Computed values

Calculations on H2O2 adsorbed on the fluorinated m-HfO2(-111) surface with a surface F density of 18.3 nm⁻² (molecularly adsorbed at 0.76 per nm²) with HSE06-D3//r2SCAN+rVV10 (remark: not checked against measurements; the surface is metastable, as it has a lower form; a bond of the surface opens) yield an adsorption energy, defined as E(adsorbate/surface) − E(surface) − E(free adsorbate) of -0.98 eV.